Sr2La2NaLiS2Se4 (space group Amm2) / DFT (r2SCAN) (remark: doubtful: the cell and its end members may not have kept one structure) / energy of mixing from SrLaNaSSe2 and SrLaLiSSe2 in the Cmcm structure: 1.137 meV/atom
Zr4SnPN2 (space group P-6m2) / hybrid DFT (HSE06) (remark: without LO-TO splitting) / top optical phonon: 503 cm-1
HfScYMgO6 (space group R3), -3.6% biaxial strain parallel to (0001), zero out-of-plane strain / DFT (PBEsol) / lowest optical phonon at the zone centre (negative if imaginary): 155.0 cm⁻¹ / mean electronic relative permittivity: 4.370 / long-wavelength refractive index (mean over directions): 2.090 / birefringence (extraordinary less ordinary index): -0.030
CuAu3 (space group P4/mmm) / hybrid DFT (HSE06) (remark: without LO-TO splitting) / top optical phonon: 184 cm-1
Al2CuAuTe4 (space group I-42m) / DFT (r2SCAN) / mean electron mass: 0.11 m_e
LaY2Mg3 (space group P4/mmm), with the lattice vectors of Mg3Y2Sc / PBEsol+SOC / density of states within about 0.2 eV of the Fermi level: 1.020 states/eV per atom
ordered Si0.5Sn0.5 (space group P63mc), +2% biaxial strain parallel to (0001), zero out-of-plane strain / r²SCANh / calculated band gap: 0.74 eV
Al2Hg (space group Fm-3m), with the lattice vectors of AuAl2 / hybrid DFT (HSE06) / density of states within about 0.2 eV of the Fermi level: 0.196 states/eV per atom / mean Fermi velocity: 9.870 10⁵ m/s
InMn2AgTe4 (space group I-42m), +1.5% biaxial strain parallel to (001), zero out-of-plane strain / PBEsol+U / largest spin moment on one atom: 4.565 μB
Ag2PdY3 (space group P-3m1) / DFT (r2SCAN) / density of states within about 0.2 eV of the Fermi level: 0.627 states/eV per atom
GaAgRbF6 (space group C2) / DFT (LDA) / volume: 16.4 Å³/atom
BiNa2Cs (space group Pmmn), pressurized to 1.5 GPa / DFT (r2SCAN) / volume: 32.0 Å³/atom
B3P2Sb (space group P3m1) / PBEsol on HSE06 bands+SOC / electron mobility at 300 K (mean over directions): 743.2 cm²/(V s) / electron mobility at 300 K (in the basal plane): 756.5 cm²/(V s) / electron mobility at 300 K (along c): 716.5 cm²/(V s) / electron mobility at 300 K (in the strained plane, on average): 756.5 cm²/(V s) / electron mobility at 300 K (normal to the strained plane): 716.5 cm²/(V s) / hole mobility at 300 K (mean over directions): 1827 cm²/(V s)
ordered BeS0.5Se0.5 (space group P-4m2), pressurized to 4.5 GPa / SCAN / volume: 15.0 Å³/atom
MnBa2TeO6 (space group Fm-3m), biaxially strained by -1.5% in the (001) plane / DFT (PBEsol) (remark: not the ground state) / net moment: 0.50 μB/atom
InNi6Mo (space group P4/mmm) / DFT (LDA) / volume: 11.6 Å³/atom
AuRuNb6 (space group Pm-3) / BLYP / volume: 18.3 Å³/atom
Mo3Mn (space group Cmmm) / PET-OMat-S (machine-learned potential) / lowest optical phonon at the zone centre (negative if imaginary): 111.8 cm⁻¹
Ga2Ni3Ba (space group P6/mmm) / DFT (r2SCAN) / resistivity times mean free path, ρλ (along c): 8.432 10⁻¹⁶ Ω m²
Co2RuGeSi2 (space group P4mm) / DFT (LDA) / density of states within about 0.2 eV of the Fermi level: 0.610 states/eV per atom / largest spin moment on one atom: 0.000 μB / spin polarisation near the Fermi level: -10.18 %
Sn8AuCu (space group C222) / optPBE-vdW / density of states within about 0.2 eV of the Fermi level: 0.505 states/eV per atom
ZnPdYLa (space group F-43m) / AM05 / density of states within about 0.2 eV of the Fermi level: 0.728 states/eV per atom / mean Fermi velocity: 3.787 10⁵ m/s
RuCrZrV (space group P4mm), with the lattice vectors of TaZrCrRu / rev-vdW-DF2 / net moment: 0.17 μB/atom
VTlCs2Se4 (space group I-42m), -2.25% uniaxial deformation along [110] / DFT (LDA) / energy relative to the unstrained cell: 0.078 meV/atom / uniaxial stress, positive in tension: -0.027 GPa